Within optB88-vdW, a (110) film of NiPd (~8 Å thick ({100} of the parent cubic lattice)) is found to have a work function φ of 5.3 eV.

CoCu4(100) in No. 12 (10.9 Å slab) was studied in PBEsol, where its work function φ equals 4.8 eV.